| formula | space group | theory | remark | result |
|---|---|---|---|---|
| Cd4TeSeS2 | I-42m | r2SCAN meta-GGA | signs depend on the cell's orientation | second-harmonic coefficient (d14) 26.2 pm/V |
| CdZn3Te4 (cadmium zinc telluride) | P-43m | r2SCAN meta-GGA | signs depend on the cell's orientation | second-harmonic coefficient (d14) 57.0 pm/V |
| ZrHfSi2O8 | I-4m2 | r2SCAN meta-GGA | signs depend on the cell's orientation | second-harmonic coefficient (d31) -0.05 pm/V |
| BGSe (BaGa4Se7) | Pc | r2SCAN meta-GGA | signs depend on the cell's orientation | second-harmonic coefficient (d33) 25.8 pm/V; second-harmonic coefficient (d31) -15.2 pm/V; second-harmonic coefficient (d11) -14.3 pm/V; second-harmonic coefficient (d32) -13.4 pm/V; second-harmonic coefficient (d13) 7.98 pm/V; second-harmonic coefficient (d12) 2.07 pm/V |
| Aurivillius-phase strontium bismuth tantalate | Cmc2_1 | r2SCAN meta-GGA | signs depend on the cell's orientation | second-harmonic coefficient (d33) -4.43 pm/V; second-harmonic coefficient (d32) -2.66 pm/V; second-harmonic coefficient (d31) 0.41 pm/V |
| In2Te2Se | Cc | r2SCAN meta-GGA | signs depend on the cell's orientation | second-harmonic coefficient (d33) 145 pm/V; second-harmonic coefficient (d12) 68.2 pm/V; second-harmonic coefficient (d11) -46.0 pm/V; second-harmonic coefficient (d31) -36.9 pm/V; second-harmonic coefficient (d32) -35.8 pm/V; second-harmonic coefficient (d13) -8.70 pm/V |
| Hf2TiPt4Sb4 (hafnium titanium platinum antimonide) | I-42m | r2SCAN meta-GGA | signs depend on the cell's orientation | second-harmonic coefficient (d14) -146 pm/V |
| Cd2TeS | P-4m2 | r2SCAN meta-GGA | signs depend on the cell's orientation | second-harmonic coefficient (d31) 30.2 pm/V |